crystal  symmetry  functional  result  measured
PtSiSb  P2_1/c  r²SCAN  mass per unit volume 9.69 g/cm^3; atomisation energy per atom 4.81 eV atom⁻¹  -
rock-salt YAs  Fm-3m  phonons alone in PBEsol, at 300 K  electronic mean free path ℓ at room temperature 28.0 nm  -
ZrO2 (zirconium oxide)  Pca2_1  r²SCAN+rVV10  formation enthalpy -3.8 eV atom⁻¹  ZrO2 (phase not stated): formation enthalpy = -1090 kJ/mol
K2CuBr3  Pnma  HSE  calculated Eg 3.7 eV  -
Ca3TeO6  P2_1/c  r²SCAN  mass per unit volume 4.40 g/cm^3; E_hull (compound itself excluded from the hull) -72 meV per atom; atomisation energy per atom 5.17 eV atom⁻¹  -
Li2Si3B2O10  Fdd2  r²SCAN  frequency of the strongest IR mode between 770 and 1250 cm⁻¹ 950 cm^-1; fraction of the full-spectrum IR intensity in the strongest line between 770 and 1250 cm⁻¹ 23 %; maximum IR mode intensity (770–1250 cm⁻¹) 3193 km/mol per formula unit; ΣI_IR/V (770–1250 cm⁻¹) 62.13 km/mol per Å³  -
Nb5Te4 (niobium telluride)  I4/m  r²SCAN+rVV10, for the best-conducting or the mean polarisation  lowest plasmon energy ħω_p (highest-conductivity or averaged polarization) 20.04 eV  -
NiRuP4 (nickel ruthenium phosphide)  P2_1  r²SCAN  mass per unit volume 5.45 g/cm^3; E_hull (compound itself excluded from the hull) 77 meV per atom; atomisation energy per atom 4.57 eV atom⁻¹  -
xenotime-type LuAsO4  -  r²SCAN  formation enthalpy -2.6 eV atom⁻¹  -
CuS (copper sulfide)  F-43m  isotropic Eliashberg theory in PBEsol  superconducting transition temperature from isotropic Eliashberg theory 1.5 K  CuS (CuS type (hexagonal), P63/mmc): superconducting temperature = 1.62 K
Na4ZnP2 (sodium zinc phosphide)  R-3m  r²SCAN+rVV10  minimum optical vibrational frequency 60 cm^-1; highest phonon frequency at Γ with the non-analytical term correction 461 cm^-1; vibrational frequency of sodium moving in phase with its own copies 157 cm^-1  -
Cu3SbSe4  I-42m  r²SCAN+rVV10  mass per unit volume 5.85 g/cm^3; E_hull (compound itself excluded from the hull) -5 meV per atom; atomisation energy per atom 3.47 eV atom⁻¹; electronic DOS g(EF) 0.23 per eV per atom  density = 6 g/cm³ (298 K, pycnometric)